Simulation summary

compound & space group & case & method & remark & result \\
\hline
a-InGaZnO (In:Ga:Zn = 1:3:6) & - & O atom (neighbours Ga at 1.90 Å (which has 4 O), Zn at 1.97 Å (4 O), Zn at 2.03 Å (3 O), In at 2.17 Å (5 O); 2.61 Å from the defect) at an O vacancy (charge 0; the missing O was bonded to 1 Ga and 3 Zn; nearest metals Ga at 1.6 Å, Zn at 1.7 Å, Zn at 1.8 Å, Zn at 2.7 Å and Zn at 3.0 Å) & HSE06 ΔSCF on r²SCAN geometries & not checked against measurements; a learned potential made the glass & O 1s core-level binding energy shift relative to the O average in the defect-free film 0.83 eV \\
zero-bias junction of w-Al0.67Sc0.33N(0001) with Ti-terminated TiN(111) on both sides & - & 8 cation planes thick, ordered alloy with zigzag chains of the rarer cation, rock-salt TiN strained to fit the film, single domain, with Si in place of all the outermost cations at its top interface, polarized toward the top interface, at the interface that the polarization points away from & r²SCAN+rVV10 & not checked against measurements; the electrode is strained by up to 5.6% & areal density of Sc(film)–Ti(electrode) contacts 14.5 per nm²; minimum distance between Sc in the film and Ti in the electrode 2.69 Å; ⟨d⟩ of Sc(film)–Ti(electrode) contacts 3.17 Å \\
an SnS-type monolayer of Sn2SeTe (Sn and Se above, Sn and Te below) & - & uniform polarization reversal at fixed lattice & r2SCAN meta-GGA & not checked against measurements & E_barrier (polarization switching) 118.81 meV per 4-atom cell \\
outward transport of hydrogen atoms at the PtSi (011) facet terminated by silicon & - & axes b < a < c, the most weakly bound atom of an adsorbed layer of 10.1 H atoms/nm² (8 per cell), with the others left on the surface, from its most stable site up to 2.37 Å deep to that on the surface, no tunneling & r²SCAN+rVV10 + harmonic transition-state theory on rescaled rev-vdW-DF2 geometries and vibrations & not checked against measurements & log₁₀ rate constant (s⁻¹) at 200 °C 9.4; log₁₀ rate constant (s⁻¹) at 300 °C 10.0; log₁₀ rate constant (s⁻¹) at 400 °C 10.4 \\
single Cu adatom at a densely packed step edge of V(110) & - & - & transition-state theory on r²SCAN+rVV10 with PBEsol's prefactor & this method missed its lab check on barriers; the program warned about an electronic state & k_hop,down per path (T = 25 °C) 1.1e-05 s⁻¹; k_hop,down per path (T = 100 °C) 0.034 s⁻¹; k_hop,down per path (T = 250 °C) 310 s⁻¹; k_hop,down per path (T = 400 °C) 48000 s⁻¹ \\
hydroxylated monoclinic HfO2(-111), with 2.3 terminal OH and 2.3 bridging OH per nm² & - & reaction O-H* + GaMe3 → O-GaMe2* + CH4 (first ligand exchange), 1.31 nm² surface cell & r²SCAN+rVV10 & not checked against measurements; other bonds change too & energy of the separated products relative to the separated reactants -1.16 eV; energy change on going from infinitely separated reactants to surface-bound products, before any desorb -1.49 eV; energy change on desorption of the product molecule (adsorbed → gas) 0.33 eV \\
Si0.5Ge0.5(100), with OH on each dimer's Si and H on its Ge, on alternate sides of the row & - & C atom (in C8H25N4Zr; bonded to 3 H and N; one of 8 alike) of reacted Zr(NMe2)4 (turned into C8H25N4Zr (with H from the slab, on O)), coverage 0.82 per nm² & r²SCAN ΔSCF on r²SCAN+rVV10 geometries & its lab check passed, but had no case like this; one random arrangement of the alloy; other products may be lower & C 1s BE (vs. E_vac of the adsorbate-free surface, one-point calibration to experiment) 290.33 eV \\
amorphous ternary oxide containing indium and zinc in a mole ratio of 5 to 1 & - & O atom (of a hydroxyl; neighbours Zn at 2.01 Å (which has 4 O), In at 2.17 Å (5 O); H at 0.968 Å; 0.97 Å from the defect) at interstitial H (charge +1; as a hydroxyl; nearest metals Zn at 2.4 Å, In at 2.7 Å, In at 2.8 Å, In at 3.0 Å and In at 3.5 Å) & r²SCAN with a full core hole & such values missed their lab check; a learned potential made the glass & O K-edge XANES onset shift (same atom, with defect minus without) 2.06 eV; ΔE_centroid (O K-edge XAS, relative to the same atom without the defect) 0.80 eV \\
cubic diamond (carbon) & - & substitutional Ti (Ti_C), spin-1/2 center with charge +1 and roughly C1 symmetry & r²SCAN on HSE06 geometries & - & total spin population on the C atoms 0.85 electrons; total spin population on the Ti atoms 0.15 electrons \\
clean GaAs(110) surface & - & C atom (bonded to 3 H and C; 2.9 Å above the adsorbate-free surface's top heavy atom; one of 2 alike) of intact adsorbed AlEt3, coverage 0.74 × 10¹⁴ cm⁻² & PBEsol ΔSCF on r²SCAN+rVV10 geometries & its lab check passed, but had no case like this; partly dissociated, with a bond stretched by over 18% & C 1s BE (vs. E_vac of the adsorbate-free surface, one-point calibration to experiment) 289.51 eV \\
gas-phase reaction of RuH2(PF3)3 with CH3CH2I giving the oxidative-addition product RuH2(C2H5)I(PF3)3 & - & - & ωB97M-V//ωB97X-D3(BJ) & this method missed its lab check on transition metals' reaction enthalpies; a species has a lower, rearranged form & molar reaction enthalpy ΔrH at T = 298 K -52.7 kJ mol⁻¹; reaction Gibbs energy ΔrG at 100 °C and 1 bar 23.1 kJ mol⁻¹; reaction Gibbs energy ΔrG at 200 °C and 1 bar 44.1 kJ mol⁻¹; reaction Gibbs energy ΔrG at 300 °C and 1 bar 65.0 kJ mol⁻¹; reaction Gibbs energy ΔrG at 400 °C and 1 bar 85.8 kJ mol⁻¹ \\
NH2/NH-terminated β-Si3N4(10-10) (4.5 NH2 nm⁻², 4.5 NH nm⁻²) & - & band of the Si-N stretch of NH2 bonded to Si (2 modes per cell) at the reacting site before the step N-H* + SiMe3(NMe2) → N-SiMe3* + HNMe2, 1.3 nm² supercell & rev-vdW-DF2 & - & avg. bond length (stretching bonds) 1.742 Å \\
elementary step CH3CH(CH3)OH* ⟶ CH3CH(CH3)O* + H* on a Ru(0001) surface precovered with 4-isopropyltoluene at 0.6 nm⁻² & - & 1.59 nm² cell, cymene: p-cymene & harmonic transition-state theory on rev-vdW-DF2 & this method missed its lab check on clean surfaces' barriers; may be too fast, as any rise to the separated fragments isn't counted & base-10 logarithm of the forward reaction rate constant in s⁻¹ at 200 °C 8.2; base-10 logarithm of the forward reaction rate constant in s⁻¹ at 300 °C 9.0; base-10 logarithm of the forward reaction rate constant in s⁻¹ at 400 °C 9.6 \\
lone Ag adatom on stepped Pt(111) at the B step (triangular microfacet) & - & - & r²SCAN+rVV10 & this method missed its lab check on barriers; the slab's magnetism may be an artefact & hopping activation energy on the upper side of the step, on the terrace 0.108 eV; step-edge diffusion barrier (hopping along the step's foot) 0.319 eV; hopping barrier for interlayer transport down the step, measured from the upper-edge site 0.400 eV; Ehrlich–Schwoebel barrier for hopping (step-descent saddle energy minus terrace saddle energy) 0.305 eV \\
splitting of an adsorbed SiH2SiH2 molecule into 2 SiH2 adspecies on Co/Si-terminated CoSi2(110) & - & - & harmonic transition-state theory on optB88-vdW//rev-vdW-DF2 & the same calculation in rev-vdW-DF2 missed its lab check on barriers; the saddle has no imaginary mode on a rigid slab; the barrier may be far too high, as the path may not begin at the reactant's lowest pose & base-10 logarithm of the forward reaction rate constant in s⁻¹ at 200 °C 4.4; base-10 logarithm of the forward reaction rate constant in s⁻¹ at 300 °C 6.0; base-10 logarithm of the forward reaction rate constant in s⁻¹ at 400 °C 7.1; log10 of the reverse reaction rate per site in s⁻¹ at unit coverages and 300 °C 10.1 \\
a-SiO2 with CH3 bonded to surface Si at 4.1 groups/nm² & - & N atom (in a molecule with no bond to the surface; bonded to 2 C and Zr; one of 3 alike) of intact adsorbed ZrCp(NMe2)3, coverage 0.69 × 10¹⁴ cm⁻² & r²SCAN ΔSCF on r²SCAN+rVV10 geometries & not checked against measurements; one small patch, and a learned potential made the glass & N 1s core-level shift (CLS) vs. gas-phase CpZr(NMe2)3 N bonded to 2 C and Zr, mean of 3 alike atoms -0.74 eV; initial-state part of the N 1s shift (relative to N bonded to 2 C and Zr in gaseous ZrCp(NMe2)3, a mean over 3 such atoms) -0.05 eV; final-state (screening) part of the N 1s shift (relative to N bonded to 2 C and Zr in gaseous ZrCp(NMe2)3, a mean over 3 such atoms) -0.69 eV \\
amorphous ternary oxide containing gallium and zinc in a mole ratio of 1 to 2 & - & O atom (neighbours Zn at 1.92 Å (which has 3 O), Zn at 1.93 Å (4 O), Zn at 1.95 Å (4 O), Zn at 2.08 Å (5 O); 3.52 Å from the defect) at an O vacancy holding one H (charge 0; as H on metal; the missing O was bonded to 1 Ga and 3 Zn; nearest metals Zn at 1.7 Å, Zn at 2.0 Å, Zn at 2.1 Å, Ga at 2.2 Å and Zn at 3.3 Å) & LAK on r²SCAN geometries & a learned potential made the glass; this form is never the stable one in HSE06 & site-projected s spin magnetisation (PAW sphere) 0.006 electrons; α minus β p-electron population in the atom's PAW sphere 0.050 electrons \\
Si on Ge's site in free-standing monolayer GeSe (puckered) & - & - & dielectric-dependent range-separated hybrid r²SCAN & the defect holds the carrier little better than the perfect sheet does; one charge is never the lowest in HSE06 (negative U); such values missed their lab check & (0/−) charge transition level above the VBM 2.46 eV; (0/−) charge transition level below the CBM 0.20 eV; (0/-1) transition level referenced to vacuum -3.06 eV \\
InGaZnO4 (amorphous, 6.9 surface OH per nm²) & - & surface O atom (bonded to Ga and Zn, and to Sn of the adsorbate; 0.7 Å below the adsorbate-free surface's top heavy atom) beside the adsorbed product of the step O-Sn(NMe2)3* + H2O → O-Sn(NMe2)2(OH)* + HNMe2 (earlier: Sn(NMe2)4 binds at O-H and loses NMe2 as HNMe2), coverage 0.86 × 10¹⁴ cm⁻² & r²SCAN ΔSCF on r²SCAN+rVV10 geometries & its lab check passed, but had no case like this; one small patch, and a learned potential made the glass; the surface is metastable, as it has a lower form; the product may have lower forms & O 1s BE (vs. E_vac of the adsorbate-free surface, one-point calibration to experiment) 534.95 eV; binding energy offset of the oxygen 1s photoemission peak from the substrate's own peak 0.40 eV; O 1s core-level shift excluding final-state screening, relative to the same line of the substrate 0.09 eV; O 1s core-level shift from the substrate line (final-state part only) 0.31 eV \\
a-InGaZnO (In:Ga:Zn = 3:2:1) & - & O atom (bonded to 2 In, 1 Ga and 1 Zn at 1.93 to 2.27 Å), melt-quench model no. 7, without defects & HSE06 on r²SCAN geometries & such values missed their lab check; a learned potential made the glass & NQCC C_Q for ¹⁷O 3.36 MHz \\
GaN with dual cation substitution by Mg (16.7%) and Zr (16.7%) in the layered-hexagonal (h-BN-type) phase, layers held planar & - & Ga32Mg8Zr8N48 SQS supercell, one configuration, coherent with wurtzite (0001) at 0% biaxial strain & HSE06 on r²SCAN+rVV10 geometries & not checked against measurements & energy referenced to the wurtzite film 336.8 meV per formula unit \\
initially bare TiN(100), after 11.2 exchanges per nm² of N for 2 O & - & one impact of a neutral 25 eV Ar atom, incident along the normal, aimed at a point 0.1 Å from the highest Ti atom, on a line that passes 0.10 Å from Ti at the top and 1.69 Å from O 0.4 Å above the top, slab at 0 K & r²SCAN molecular dynamics & one trajectory, not a mean & maximum depth d_max of Ar below the topmost host atom (negative above it) -1.33 Å; nearest approach of the impinging particle to any oxygen atom 2.09 Å; nearest approach of the impinging particle to any titanium atom 1.53 Å; peak recoil kinetic energy of any single Ti atom in the slab 12.34 eV; peak recoil kinetic energy of any single N atom in the slab 1.07 eV; peak recoil kinetic energy of any single O atom in the slab 3.69 eV \\
dissociation of adsorbed Si3H8 into adsorbed SiH3SiH2 and SiH3 on the Si-terminated (111) surface of C54 TiSi2 carrying 3.7 N(CH3)2 per nm² & - & 1.36 nm² surface supercell & harmonic transition-state theory on optB88-vdW//rev-vdW-DF2 & the same calculation in rev-vdW-DF2 missed its lab check on clean surfaces' barriers; the layer rearranges into a higher form than its reference, and a lower one may exist; a lower path, on which other bonds change too, may exist; any barrier to entering the layer is left out & common logarithm of the reaction probability per surface collision from the gas phase at 300 °C, layer blocking not included -13.8 \\
gas-phase reaction of W(CO)5 with PH3 giving the oxidative-addition product WH(PH2)(CO)5 & - & - & r²SCAN-D4//ωB97X-D3(BJ) & the same calculation in ωB97M-V missed its lab check on transition metals' reaction enthalpies; a species has a lower, rearranged form & molar reaction enthalpy ΔrH at T = 298 K -33.6 kJ mol⁻¹ \\
bare rutile TiO2(110) & - & ordered monolayer of the carboxylic acid C12H22O2 (R-COOH → RCOO* + H*, R = undec-10-enyl, H* on a surface anion), 2.61 molecules per nm², 1 per cell & rev-vdW-DF2 & this kind of calculation missed its lab check; sensitive to the slab's thickness; such tilts were far too large & θ_tilt of the chains (vs surface normal) 64 deg \\
clean Si(100) (p(2×2), buckled dimers) & - & one impact of a neutral 25 eV F atom, normal incidence, aimed 0.1 Å from the topmost Si atom, impact parameters 0.10 Å to top-layer Si and 1.82 Å to Si lying 1.4 Å below the top, slab temperature 0 K, at maximum force on the projectile & r²SCAN molecular dynamics & the pseudopotentials make the closest collision's repulsion too low; one trajectory, not a mean & internuclear distance between the projectile and the closest Si atom 1.03 Å; projectile KE 2.53 eV \\
a-InGaZnO (In:Ga:Zn = 5:1:3) & - & O atom (bonded to 4 In; 3.68 Å from the defect) at interstitial H (charge +1; as a hydroxyl; nearest metals In at 2.5 Å, Ga at 2.5 Å, Zn at 2.9 Å, In at 2.9 Å and In at 3.1 Å) & r2SCAN meta-GGA & such values missed their lab check; a learned potential made the glass; includes a lasting rearrangement of the glass & NQCC C_Q for ¹⁷O 3.52 MHz; quadrupolar asymmetry parameter ηQ 0.39 \\
reaction CN* → C* + N* on Ru/Si-terminated CsCl-type RuSi(110) precovered with 14.4 Si per nm² & - & 0.97 nm² surface supercell & harmonic transition-state theory on r²SCAN+rVV10//rev-vdW-DF2 & the same calculation in rev-vdW-DF2 missed its lab check on clean surfaces' barriers; the surface itself rearranges; only an estimate, as no saddle converged & log10 of the reverse reaction rate per site in s⁻¹ at unit coverages and 300 °C -9.1 \\
reaction Cu(P(CH3)3)(acac)* → Cu(CH3C(O)CHC(CH2)O)(P(CH3)3)* + H* on Al-terminated θ-CuAl2(001) precovered with 5.5 C2H5 per nm² & - & 1.83 nm² cell, acac: acetylacetonate & optB88-vdW//rev-vdW-DF2 & the same calculation in rev-vdW-DF2 missed its lab check on clean surfaces' barriers; the surface itself rearranges; the layer rearranges into a higher form than its reference, and a lower one may exist; it binds differently on the clean surface & coverage-induced shift of the transition-state energy from its clean-surface value, both relative to the gas phase 2.70 eV \\
pristine Ir(111) & - & band of the symmetric Ir-C stretch of CH bonded to two C and Ir (one mode per cell) at the reacting site after the step RuCp2 → Ru(C5H5)* + C5H5*, 1.0 nm² supercell & r²SCAN+rVV10 & the product may have lower forms & avg. bond length (stretching bonds) 2.194 Å; bond-parallel Cartesian force constant k∥ between the two bonded atoms 3.9 eV/Å²; proportion of the band due to the named motion 61 % \\
Ni2Si (dinickel silicide) & Pnma & Na diffusion via vacancies, at a Ni lattice site with a paired Ni vacancy, cell axes ordered b < a < c & optB86b-vdW on r²SCAN geometries & not checked against measurements; activation energies built on it missed their lab check & Em along [100] 1.43 eV; upper estimate of the hopping barrier for two-dimensional migration within the (001) plane 1.64 eV; Em (3D), upper bound 1.81 eV; highest saddle-point energy for solute jumps, relative to the most stable solute–vacancy pair 1.16 eV \\
layered hexagonal (held flat) ZnO with Na on 8.33% of the cation sites and compensating vacancies on 4.17% of the O sites & - & stress-free, one quasi-random Zn44Na4O46 cell & HSE06 on r²SCAN+rVV10 geometries & not checked against measurements & valence band offset relative to the wurtzite phase (anion-aligned) -0.03 eV; lowest unoccupied level relative to that of the wurtzite phase, aligned at the anions -0.12 eV \\